First-principles data

At the PBE0-D3(BJ)/SMD//B3LYP-D4 level, the breaking of the Ge-O bond in a cluster model of SiGe oxide, GeF$_{3}$-OSiH$_{3}$, on reaction with HF in the aqueous phase (3 additional explicit water molecules, 1 M etchant, associative mechanism) (remark: this method missed its lab check; in ωB97M-V/SMD it lies below a neighboring minimum, so is no barrier from that side) shows a free energy of the H-transfer transition state TS3 relative to the isolated reactants at 25 °C of -40.7 kJ/mol and a ΔG(TS4) vs. separated reactants (H transfer, 25 °C) of -24.6 kJ/mol.

At the harmonic transition-state theory on r2SCAN+rVV10//rev-vdW-DF2 level, the reaction TaH(Cp)* → Ta(Cp)* + H* on Si-terminated TaSi2(10-12) (remark: the same calculation in rev-vdW-DF2 missed its lab check on barriers) shows a log10 of the rate constant of the forward reaction in s⁻¹ at 200 °C of 7.2, a log10 of the rate constant of the forward reaction in s⁻¹ at 300 °C of 8.3, a log10 of the rate constant of the forward reaction in s⁻¹ at 400 °C of 9.1 and a lg(k$_{rev}$/s⁻¹) at 300 °C, site-normalised, unit coverages of 8.1.

At the HSE06 level, H interstitial in amorphous Ga-Zn-O (Ga:Zn = 1:1) (average of 7 sites, each surrounded by 1 Ga + 1 Zn) (remark: a learned potential made the glass; not checked against measurements; in r2SCAN it would probably ionise first at some sites) shows a lowest barrier for a single H hop between metal atoms, charge state -1 of 0.70 eV.

At the PBEsol ΔSCF on r2SCAN geometries level, a gallium self-interstitial in InGaZnO$_{4}$ (P2/m, #10) (Ga and Zn ordered in rows, charge +3, atom: Ga with 5 O at 1.86 to 2.05 Å and 1 Zn at 2.61 Å, part of the defect) (remark: such values missed their lab check, which had only other elements; metastable, as the same atoms form a lower defect) shows an E$_{B}$(Ga 2p) − E$_{B}$(Ga 2p, perfect crystal) of 1.29 eV.

At the r2SCAN+rVV10 level, w-AlN:Gd with Gd at 33.3% of cation sites ((0001) film, biaxial strain ε = +3%, one quasi-random cation arrangement in an Al$_{32}$Gd$_{16}$N$_{48}$ cell) (remark: the same calculation in HSE06 missed its lab check; 4f levels left out) shows a calculated bandgap (counting any defect levels) of 2.68 eV.

At the LDA on r2SCAN geometries level, the antiphase boundary with (110) as its boundary plane in ZnSe (F$\bar{4}$3m, #216) (at +2% equibiaxial in-plane strain, after lateral sliding from ideal registry) (remark: not checked against measurements) shows a fault energy per unit area of 1726 mJ/m².

At the LDA level, the antipolar Pbca phase of Hf$_{0.5}$Zr$_{0.5}$O$_{2}$ with 6.25% cation-site Gd and 3.12% anion-site F substitution (0 GPa, Hf$_{15}$Zr$_{15}$Gd$_{2}$O$_{62}$F$_{2}$ quasirandom supercell, single configuration) (remark: not checked against measurements) shows a smallest pseudocubic lattice constant of 4.990 angstrom, a median of the three pseudocubic lattice parameters of 5.045 angstrom and a length of the longest pseudocubic cell edge of 5.213 angstrom.

According to HSE06 on r2SCAN geometries, an O atom (bonded to 3 Ga; 2.56 Å from the defect) at interstitial H (charge +1; as a hydroxyl; nearest metals Ga at 2.5 Å, Ga at 2.5 Å, Ga at 2.7 Å, Ga at 3.3 Å and Ga at 3.5 Å) in non-crystalline In-Ga oxide of metal composition In:Ga = 1:2 (remark: such values missed their lab check; a learned potential made the glass) has a ¹⁷O quadrupolar coupling constant C_Q of 4.71 MHz.

According to ωB97M-V//PBE0-D3(BJ), the gas-phase reaction [AlCl2(OEt)]2 → 2 AlCl2(OEt) (remark: not checked against measurements) has a ΔH_298K of dissociation of 298.4 kJ/mol, a reaction Gibbs free energy at 298 K and 1 bar of 231 kJ/mol, a reaction Gibbs free energy at 500 K and 1 bar of 183 kJ/mol and a reaction Gibbs free energy at 700 K and 1 bar of 136 kJ/mol.

At the r2SCAN+rVV10 level, polar orthorhombic (Pca21) ZrO2 with Sn on 3.12% of the cation sites (stress-free, one quasi-random Zr31SnO64 cell, lowest unconstrained path found for polarization reversal in 32 formula units) (remark: not checked against measurements) shows a polarization switching barrier of 38.6 meV per formula unit.

According to ωB97M(2)//PBE0-D3(BJ), the gas-phase reaction ZrCl3 → ZrCl2 + Cl (remark: not checked against measurements; a ground state's spin is unsure) has a bond dissociation enthalpy at 298 K of 511.5 kJ/mol.

According to ωB97M-V//ωB97X-D3(BJ), gaseous MoO(NMe2)⁻ (anion of: (dimethylamido)oxomolybdenum) has a 2S+1 (ground state) of 3.

According to CCSD(T)//ωB97X-D3(BJ), the gas-phase dissociative ionization e⁻ + cyclohexanone → C6H9O⁺ (SMILES O=C1[CH]CCCC1) (rearranged) + H + 2 e⁻ has a thermodynamic energy threshold E$_{thr}$ at 0 K of 11.42 eV.

According to TASK on r2SCAN geometries, Fd-3m Si_(1−x)Ge_x with x = 0.463% (2.3×10²⁰ substitutional Ge atoms per cm³) (periodic charge-neutral doping, pristine r2SCAN lattice constants, SOC not included) (remark: not checked against measurements; the relaxation didn't fully converge) has a number of free carriers each dopant contributes to the host bands of 0.00.

According to rev-vdW-DF2//r2SCAN+rVV10, the reaction [C5H4N]* + Mo(CO)6 → [C5H4N]Mo(CO)5* + CO at a full inhibitor layer of pyridine (bound by pyridine → C5H4N* + ½ H2; 4.6 per nm²) on bare Mo(110) (1.54 nm² cell) (remark: not checked against measurements; a higher saddle may lie on the way; from a constrained structure, not a true saddle) has a TS energy relative to separated reactants of 3.08 eV and an activation energy E$_{a}$ referenced to the adsorbed state of 3.44 eV.

At the HSE06-D3(BJ) on r2SCAN+rVV10 geometries level, an individual Ne atom on a suspended, defect-free hexagonal bilayer SiO$_{2}$ membrane (at the equilibrium physisorption geometry) shows a calculated band gap at Γ for a periodic sheet of 84 atoms of 7.34 eV.